Computed values

Compound  Space group  Case  Theory  Result
PtPdSi2  P21/m  -1% biaxial strain in the (001) plane  PBEsol  density of states within about 0.2 eV of the Fermi level 0.240 states/eV per atom; energy relative to the unstrained cell 2.377 meV/atom; mean in-plane stress, positive in tension -2.713 GPa
TiSnS4  -  two-dimensional crystal, +2.4% biaxial strain in its plane  PBEsol  electron affinity 6.36 eV